| Crystal | System | Functional | Remark | Result |
|---|---|---|---|---|
| clean TiN(100) | reaction Mo(MeCp)(CO)2(NO) → O* + C8H7MoNO2* (Mo(MeCp)(CO)2(NO) = dicarbonyl(methylcyclopentadienyl)(nitrosyl)molybdenum) at a full inhibitor layer of aniline (bound by aniline → C6H6N* + ½ H2; 4.5 per nm²), surface cell area 1.78 nm² | r2SCAN+rVV10 | not checked against measurements; from a constrained structure, not a true saddle; its electronic state is in doubt | activation barrier relative to the adsorbed state 3.47 eV |
| amorphous HfO2 with 6.7 OH per nm² | reaction O-H* + Hf(OtBu)4 → O-Hf(OtBu)3* + tBuOH (Hf(OtBu)4 = tetrakis(tert-butoxo)hafnium) at a full inhibitor layer of (dimethylamino)trimethylsilane (bound by SiMe3(NMe2) + H* → SiC3H9* + C2H7N; 2.5 per nm²), 1.19 nm² cell | HSE06-D3(BJ)//r2SCAN+rVV10 | not checked against measurements; a surface atom is drawn up, over an unknown barrier; an unconfirmed saddle; crowded by its periodic images; one patch of a glass that a learned potential made; the top may be a constrained point on the way into the layer | activation barrier relative to the adsorbed state 1.63 eV |
| a-Si3N4 with an areal density of 4.3 per nm² for NH2 and 4.3 per nm² for NH | reaction [C4H10O3Si]H* + MoCl5 → [C4H10O3Si]MoCl4* + HCl at a full inhibitor layer of butyltrihydroxysilane (bound by Si(nBu)(OH)3 + NH2* → SiC4H11O3* + NH3; 3.4 per nm²), surface cell area 1.16 nm² | rev-vdW-DF2//r2SCAN+rVV10 | not checked against measurements; from a constrained structure, not a true saddle; its edge-sharing tetrahedra may be unusually reactive; its electronic state is in doubt; one patch of a glass that a learned potential made; the slab has a lower form | activation barrier relative to the adsorbed state 1.01 eV |
| clean Ru(10-10) surface | reaction Hf(NMe2)4 → C8H23HfN4* + H* (by C-H scission; Hf(NMe2)4 = tetrakis(dimethylamido)hafnium), surface cell area 0.92 nm² | RPBE//r2SCAN+rVV10 | r2SCAN+rVV10 missed its lab check on barriers; crowded by its periodic images; its electronic state is in doubt; r2SCAN+rVV10's magnetism here may be an artefact | activation barrier relative to the adsorbed state 0.33 eV; ETS − E(separated reactants) -0.34 eV |
| clean W(110) surface | reaction [C4H9S]* + Mo(PhEt)2 → [C4H9S]Mo(PhEt)* + PhEt (Mo(PhEt)2 = bis(ethylbenzene)molybdenum) at a full inhibitor layer of butanethiol (bound by BuSH → C4H9S* + ½ H2; 6.1 per nm²), less one molecule per cell,, surface cell area 1.48 nm² | rev-vdW-DF2//r2SCAN+rVV10 | not checked against measurements; from a constrained structure, not a true saddle; the reference layer relaxed to a lower form | activation barrier relative to the adsorbed state 5.67 eV |
| OH-terminated amorphous SiO2 (4.1 OH nm⁻²) | reaction C4H11O2Si* + H2O → C4H12O3Si + H* at a full inhibitor layer of butyltrihydroxysilane (bound by Si(nBu)(OH)3 + H* → SiC4H11O2* + H2O; 2.8 per nm²), surface cell area 1.45 nm² | r2SCAN+rVV10 | this method missed its lab check on layers' densities and losses; one patch of a glass that a learned potential made; the slab has a lower form | activation barrier relative to the adsorbed state 1.68 eV; ETS − E(separated reactants) 0.86 eV; E(adsorbed products) − E(separated reactants) -0.15 eV; E(separated products) − E(separated reactants) 1.13 eV; by-product desorption energy 1.28 eV |
| H-terminated Ge(100)-(2×1), one H per surface dimer atom | reaction HfCl4 → HfCl3* + Cl*, surface cell area 1.28 nm² | rev-vdW-DF2//r2SCAN+rVV10 | r2SCAN+rVV10 missed its lab check on barriers | activation barrier relative to the adsorbed state 1.50 eV; ETS − E(separated reactants) 1.04 eV |
| Si(100)(2×1) saturated with one NH2/H pair per dimer (all NH2 on one side of the row) | reaction N-H* + HfCl4 → N-HfCl3* + HCl, surface cell area 1.18 nm² | rev-vdW-DF2//r2SCAN+rVV10 | r2SCAN+rVV10 missed its lab check on barriers | activation barrier relative to the adsorbed state 0.98 eV; ETS − E(separated reactants) -0.62 eV |